DFT results

1. GeZn₂O₃ [P6₃mc]: MACE-MPA-0 (machine-learned potential) (remark: without LO-TO splitting) top zone-centre optical mode 533 cm-1
2. ordered CdSe₀.₅Te₀.₅ [P3m1], (0001)-plane biaxial strain: +3%, cell clamped out of plane: PET-OMat-S (machine-learned potential) (remark: without LO-TO splitting) top zone-centre optical mode 151 cm-1